We ran r²SCAN on a bismuth-for-tellurium substitution in a sheet of Te₂As₂Se (1 in 24) (remark: doubtful) and found that its work function is 5.10 eV.
When the (100) face of ZrTiSn (I4/mmm) (4.0 Å film) is calculated with HISS (remark: doubtful), the work function is 3.89 eV.
We ran HISS on the (112̄0) face of SrCaNiZn (R3m) (4.2 Å film) and found that its work function is 2.65 eV.
When the (010) surface of WAs2 (Cmc21) (5.9 Å film) is calculated with LDA, the work function is 5.08 eV.
We ran HSE06 on a thin (100)-oriented layer of SrInN (about 10 Å thick (on the ordered crystal's own axes)) and found that its work function is 2.92 eV.
We ran TM on the (010) face of Y₅TeSe₅ (C2/m) (8.6 Å film) and found that its work function is 2.95 eV.
When a thin (100)-oriented layer of Sc₂Al₃Ge₂ (about 10 Å thick (on the ordered crystal's own axes), with In for the outermost Al) is calculated with WC, the work function is 4.08 eV.
When a thin (101)-oriented layer of Sc₂ZrGa₂ (about 12 Å thick (on the ordered crystal's own axes)) is calculated with r²SCAN, the work function is 3.40 eV.
When the (100) face of Mn₅ZnGa₂ (I4/mmm) (5.6 Å film) is calculated with HSE12 (remark: doubtful), the work function is 4.27 eV.
We ran PBEsol on the (010) face of Ti₂VO₆ (Pnnm) (9.9 Å film) and found that its work function is 5.08 eV.
We ran HSE06 on the (110) face of La₂Rh₂Ga (Cmce) (7.6 Å film) and found that its work function is 3.04 eV.
When the (010) surface of Ca3Ga2Ge2 (Immm) (8.9 Å film) is calculated with PBEsol, the work function is 3.52 eV.
When the (100) face of ZrIn₂Ga (I4/mmm) (8.2 Å film) is calculated with r²SCAN, the work function is 4.27 eV.
We ran HSE06 on the (010) surface of Sc3Cu (Immm) (9.5 Å film) and found that its work function is 3.28 eV.
We ran MVS on the (110) face of CoCuAl₂ (Fm3̄m) (10.2 Å film) and found that its work function is 4.77 eV.
We ran r²SCAN on the (001) face of ordered LaHf₀.₅Zr₀.₅Pt (Ibam) (7.0 Å film) and found that its work function is 3.07 eV.
When the (112̄0) face of MgSc₂O (R3m) (4.8 Å film) is calculated with r2SCAN+D3(BJ), the work function is 3.26 eV.
We ran PBEsol on a thin (101̄1)-oriented layer of IrPd₂Sn₄ (about 11 Å thick (on the ordered crystal's own axes), with Ge for the outermost Sn) and found that its work function is 4.60 eV.
When the (001) face of Au₂Cu (I4/mmm) (21.9 Å film) is calculated with r²SCAN, the work function is 4.94 eV.
We ran MS0 on the (112̄0) face of RhAl₃ (P6₃/mmc) (4.3 Å film) and found that its work function is 4.67 eV.
We ran LDA on the (110) face of L10 FeNi (P4/mmm) (7.0 Å film) and found that its work function is 4.55 eV.
We ran HSE12 on the (0001) surface of Au6GeBi2 (P-3m1) (12.3 Å film) and found that its work function is 4.45 eV.
When the (112̄0) face of ScAuGa (P6₃/mmc) (8.8 Å film) is calculated with PBEsol, the work function is 4.46 eV.
When the (111) face of AuCu3-type Pu₃Ga (10.3 Å film) is calculated with r²SCAN (remark: not the ground state), the work function is 2.99 eV.